First-principles data

compound; space group; case; method; remark; result
Pt3Pd; Pm-3m, no. 221; -; PET-OMat-S (machine-learned potential); without LO-TO splitting; highest-frequency Γ mode without LO–TO splitting 195 cm⁻¹
Ge2Y2Te5; P-3m1, no. 164; (0001) in-plane biaxial strain of -3%; HSE06@PBE; -; calculated direct gap E_g,dir 1.257 eV